Compound; Symmetry; System; Theory; Remark; Result; observed
Ga8P5As3; P3m1; -; r2SCAN; -; "lattice parameter a 3.898 angstrom; lattice parameter c 25.73 angstrom"; -
3R delafossite YCuO2; -; Hf_Y center, 1 out of 7; r2SCAN; -; "lattice parameter a 3.509 angstrom; lattice parameter c 16.90 angstrom; ⟨dNN⟩ (dopant site, 6-fold coordination) 2.112 angstrom; relative variation of the volume per atom -1.905 %"; -
KNdW2O8; C2/m; -; PBEsol; -; "lattice parameter a 10.18 angstrom; lattice constant b 10.69 angstrom; lattice parameter c 7.484 angstrom"; -
Y3Ni2Si2; Immm; -; r2SCAN; -; "lattice parameter a 4.051 angstrom; lattice constant b 4.139 angstrom; lattice parameter c 16.79 angstrom; density ρ 5.192 g/cm³; average nearest-neighbor distance 2.563 angstrom; smallest interatomic separation 2.317 angstrom"; -
Mg2ScBiO6; R3; Hf_Sc center, 1 out of 7; r2SCAN; -; "lattice parameter a 5.307 angstrom; lattice parameter c 14.27 angstrom; ⟨dNN⟩ (dopant site, 6-fold coordination) 2.095 angstrom; relative variation of the volume per atom 0.677 %"; -
Y5Ni2Sn; Fmmm; -; r2SCAN; -; "lattice parameter a 10.89 angstrom; lattice constant b 10.89 angstrom; lattice parameter c 13.31 angstrom"; -
Ta3RuSe8; Cm; -; r2SCAN+rVV10; -; "lattice parameter a 6.801 angstrom; lattice constant b 25.50 angstrom; lattice parameter c 3.459 angstrom"; -
TiRuIrSn; Imm2; -; r2SCAN; -; "lattice parameter a 4.228 angstrom; lattice constant b 4.230 angstrom; lattice parameter c 6.967 angstrom; density ρ 12.26 g/cm³; average nearest-neighbor distance 2.739 angstrom; Ir–neighbour distance averaged over the 12 closest atoms 2.823 angstrom"; -
W2SSe3; Imm2; -; r2SCAN+rVV10; -; "lattice parameter a 3.266 angstrom; lattice constant b 26.10 angstrom; lattice parameter c 5.651 angstrom"; -
Ca2BiO4; I41/amd; -; r2SCAN; -; "lattice parameter a 6.753 angstrom; lattice parameter c 9.550 angstrom"; -
ZrPdGe; Pnma; Ti_Zr center, Ti doping level: 6.25%; r2SCAN; -; "lattice parameter a 6.693 angstrom; lattice constant b 3.955 angstrom; lattice parameter c 7.724 angstrom; ⟨dNN⟩ (dopant site, 15-fold coordination) 3.078 angstrom; relative variation of the volume per atom -0.571 %"; -
Mo3VS4Se4; Imm2; Fe_Mo center (next to 4 S and 2 Se), 1 out of 6; r2SCAN+rVV10; -; "lattice parameter a 3.216 angstrom; lattice constant b 25.42 angstrom; lattice parameter c 5.567 angstrom; ⟨dNN⟩ (dopant site, 6-fold coordination) 2.346 angstrom; relative variation of the volume per atom -0.676 %"; -
Ag2CdGeS4; Pna21; Zn substituting for Cd, 1 in 4; r2SCAN; -; "lattice parameter a 13.69 angstrom; lattice constant b 8.034 angstrom; lattice parameter c 6.593 angstrom; ⟨dNN⟩ (dopant site, 4-fold coordination) 2.354 angstrom; relative variation of the volume per atom -1.732 %"; -
C38-type MnAlGe; -; Au_Ge center, 1 out of 8; PBEsol; -; "lattice parameter a 3.829 angstrom; lattice parameter c 5.937 angstrom; ⟨dNN⟩ (dopant site, 9-fold coordination) 2.610 angstrom; relative variation of the volume per atom 0.935 %"; -
cryolite-type Na3ScF6; -; Cd_Sc center, 1 out of 4; r2SCAN; -; "lattice parameter a 5.579 angstrom; lattice constant b 5.802 angstrom; lattice parameter c 9.741 angstrom; ⟨dNN⟩ (dopant site, 6-fold coordination) 2.131 angstrom; relative variation of the volume per atom 1.207 %"; -
CaCrO4; Imma; -; HSE06; -; "lattice parameter a 5.718 angstrom; lattice constant b 7.585 angstrom; lattice parameter c 7.885 angstrom; density ρ 3.032 g/cm³; average nearest-neighbor distance 1.753 angstrom; Ca–neighbour distance averaged over the 6 closest atoms 2.399 angstrom"; CaCrO4 (I41/amd): density 3.22 g/cm³ (293 K)
SnAt2; -; In_Sn center in a sheet, 1 out of 12; r2SCAN; -; "lattice parameter a 4.592 angstrom; out-of-plane distance between the outermost atoms 3.866 angstrom; ⟨dNN⟩ (dopant site, 6-fold coordination) 3.244 angstrom; per-atom area change ΔA/A0 -0.232 %"; -
K3F2Br; Immm; -; HSE06; -; "lattice parameter a 4.344 angstrom; lattice constant b 5.284 angstrom; lattice parameter c 13.55 angstrom; density ρ 2.511 g/cm³; average nearest-neighbor distance 2.726 angstrom; smallest interatomic separation 2.575 angstrom"; -
NaGaGeS4; I-4; Si_Ge center, 1 out of 4; HSE06; -; "lattice parameter a 6.191 angstrom; lattice parameter c 8.920 angstrom; ⟨dNN⟩ (dopant site, 4-fold coordination) 2.133 angstrom; relative variation of the volume per atom -0.753 %"; -
La2Ni3AuAs4; P-4m2; -; r2SCAN; -; "lattice parameter a 4.335 angstrom; lattice parameter c 9.629 angstrom"; -
YLuO3; Cm; -; HSE06; -; "lattice parameter a 13.83 angstrom; lattice constant b 3.445 angstrom; lattice parameter c 8.503 angstrom"; -
PdAu; Pmma; -; r2SCAN; -; "lattice parameter a 4.708 angstrom; lattice constant b 2.845 angstrom; lattice parameter c 4.846 angstrom"; -
inverse Heusler Mn2CoGe; F-43m; Zn substituting for Co, 12.5% Zn; PBEsol; doubtful; "lattice parameter a 5.672 angstrom; ⟨dNN⟩ (dopant site, 8-fold coordination) 2.500 angstrom; relative variation of the volume per atom 1.296 %"; -
RbMgAuTe2; Cmme; -; HSE06; -; "lattice parameter a 6.893 angstrom; lattice constant b 15.30 angstrom; lattice parameter c 6.678 angstrom; density ρ 5.298 g/cm³; average nearest-neighbor distance 2.895 angstrom; Mg–neighbour distance averaged over the 4 closest atoms 2.830 angstrom"; -